Simulation summary

A nanosheet of ordered Zr0.5Ti0.5SnSe4 (P2/m, monoclinic) (2-layer-thick film) was studied in PBE+D3(BJ), where its average nearest-neighbor distance equals 2.640 Å, its thickness d from the bottommost to the topmost atom equals 9.454 Å and its mean interlayer distance equals 6.049 Å.
ordered W0.5Mo0.5Ge2 (110) (Cmme, orthorhombic) (8.1-Å-thick slab) was studied in DFT (PBEsol), where its average nearest-neighbor distance equals 2.533 Å, its film thickness measured between the outermost atomic centers equals 7.493 Å and its minimum nearest-neighbour distance equals 2.477 Å.
Within DFT (PBE), strontium cerate (11-20) (P3m1, trigonal) (9.6-Å-thick slab) is found to have an average nearest-neighbor distance of 2.194 Å, a film thickness measured between the outermost atomic centers of 8.258 Å and a minimum nearest-neighbour distance of 2.039 Å.
A nanosheet of NbSSe (P6_3mc, hexagonal) (number of layers: 1) was studied in PBE+D3(BJ), where its average nearest-neighbor distance equals 2.513 Å, its thickness d from the bottommost to the topmost atom equals 3.243 Å and its a-axis length equals 3.377 Å.
Within DFT (PBE), the (110) surface of AlN (Fm-3m) (10.1 Å film) is found to have an average nearest-neighbor distance of 1.979 Å, a film thickness measured between the outermost atomic centers of 8.570 Å and a minimum nearest-neighbour distance of 1.942 Å.
Within DFT (PBEsol), the (001) surface of LiNbO3 (C2/c) (9.8 Å film) is found to have an average nearest-neighbor distance of 1.861 Å, a film thickness measured between the outermost atomic centers of 11.18 Å and a minimum nearest-neighbour distance of 1.747 Å.
Within DFT (PBE), a (010)-oriented film of InAl2P3 (~12 Å thick ({110} of the parent cubic lattice), outermost P replaced by N) is found to have an average nearest-neighbor distance of 2.233 Å, a thickness d from the bottommost to the topmost atom of 8.900 Å and a nearest-neighbor distance between a substituted site and the rest of the film of 2.040 Å.
The (110) surface of CsCl-type RuSi (Pm-3m) (4.1 Å film) was studied in DFT (PBEsol), where its average nearest-neighbor distance equals 2.464 Å, its film thickness measured between the outermost atomic centers equals 2.006 Å and its minimum nearest-neighbour distance equals 2.464 Å.
Within r2SCAN meta-GGA, wurtzite cadmium sulfide (11-20) (P6_3mc, hexagonal) (4.1-Å-thick slab) is found to have an average nearest-neighbor distance of 2.468 Å, a film thickness measured between the outermost atomic centers of 2.412 Å and a minimum nearest-neighbour distance of 2.468 Å.
Within DFT (PBE), antifluorite diberyllium boride (111) (Fm-3m, cubic) (10.6-Å-thick slab) is found to have an average nearest-neighbor distance of 1.952 Å, a film thickness measured between the outermost atomic centers of 8.848 Å and a minimum nearest-neighbour distance of 1.926 Å.
Within DFT (PBE), a (001)-oriented film of gold (roughly 12 Å in thickness, outermost Au sites occupied by Nb) is found to have an average nearest-neighbor distance of 2.807 Å, a thickness d from the bottommost to the topmost atom of 9.551 Å and a nearest-neighbor distance between a substituted site and the rest of the film of 2.753 Å.
CoNiSi (110) (F-43m, cubic) (3.8-Å-thick slab) was studied in DFT (PBE), where its average nearest-neighbor distance equals 2.304 Å, its film thickness measured between the outermost atomic centers equals 2.363 Å and its minimum nearest-neighbour distance equals 2.294 Å.